Computed values

Hf4ZrC2N3 [C2/m], (110) surface, 9.1 Å film
functional: TM
N(E) within ~0.2 eV of EF: 0.359 states/eV per atom

zirconium vanadium antimonide (Zr6VSb2) [P-62m]
functional: DFT (PBEsol)
N(E) within ~0.4 eV of EF: 0.859 states/eV per atom
G_Hill: 51.39 GPa
aggregate Young's modulus Y (VRH): 134.3 GPa
elastic stiffness coefficient c11: 182.8 GPa
elastic stiffness coefficient c12: 106.4 GPa
elastic stiffness coefficient c13: 82.06 GPa

intermetallic BaMg2Au3 [P4/mmm]
functional: PET-OMat-S (machine-learned potential)
elastic stiffness coefficient c44: 21.20 GPa
Poisson's ratio (Hill): 0.332
polycrystalline P-wave velocity: 2.884 km/s
transverse elastic wave velocity in the polycrystal: 1.447 km/s
Debye temperature ΘD from the average sound velocity: 171.6 K

TiAl2 [Cmmm], Co substituting for Al (site 3 of 3), 1 in 24
functional: HSE06 hybrid DFT
N(E) within ~0.4 eV of EF: 0.389 states/eV per atom

intermetallic V3Pd2 [I4/mmm], Va_V^× (8-fold site), supercell of 25 atoms
functional: HSEsol
N(E) within ~0.4 eV of EF: 0.595 states/eV per atom

manganese zirconium tungsten oxide (Mn2ZrWO8) [Cmmm]
functional: GAM
remark: not the ground state
highest spin magnetic moment among all atomic sites: 3.836 μB

calcium copper antimonide (CaCuSb) [P63/mmc], Va_Sb^×, supercell size: 24 atoms, reference: pure elements
functional: PET-OMat-S (machine-learned potential)
ΔEf: 3.14 eV

BaLaNiO6Ru [I-4], (100) facet, 8.3 Å thick film
functional: r2SCAN meta-GGA
IP: 5.29 eV